Simulation summary

At the HSE06 on r2SCAN geometries level, the 24 Ga atoms in amorphous InGaZnO4 (a-InGaZnO4) (sample 1, generated by quenching, no defect introduced) (remark: such values missed their lab check; a learned potential made the glass) shows a mean size of the quadrupole coupling C_Q of ⁷¹Ga (over all) of 16.3 MHz, a mean size of the quadrupole coupling C_Q of ⁷¹Ga (over the 19 bonded to 4 O) of 15.5 MHz and a mean size of the quadrupole coupling C_Q of ⁷¹Ga (over the 5 bonded to 5 O) of 19.3 MHz.